## Co1 Mn3 Si4 in R3, uniaxial strain ε = -1% along [0001]
PBE results
mean transverse strain ε_trans: 0.233 %

## ordered Ge0.5Sn2.5N4 in I-4
PBE results
volumetric mass density: 6.297 g cm⁻³
mean nearest-neighbor separation: 1.996 angstrom
unit-cell edge length a: 7.479 angstrom
c-axis lattice parameter: 7.337 angstrom
mean bond length between the Sn site and its 4 nearest neighbours: 2.070 angstrom

## beta-lithium aluminide
PBE results
average DOS within approximately ±0.2 eV of the Fermi level: 0.183 states/eV per atom
⟨v_F⟩: 5.420 10⁵ m/s

## C3 Si1 Ta1 Ti1 in C222
PBE results
energy per atom referenced to the Imm2 atomic arrangement: 39.63 meV per atom

## As2 Ge1 K1 Na1 in Ima2, under biaxial strain of -1.5% in the (001) plane
HSE06@PBE results
theoretical E_g^dir: 1.360 eV

## Cu1 Ga1 O8 W2 in P2, under biaxial strain of -3% in the (001) plane
PBE results
remark: doubtful
directionally averaged hole effective mass (harmonic mean): 2.071 m0

## F1 Pb2 Sb1 in P4/mmm
RPBE results
incompressibility: 41 GPa

## ordered Ge0.5Si0.5O2 in Cmmm
LDA results
directionally averaged hole effective mass (harmonic mean): 1.261 m0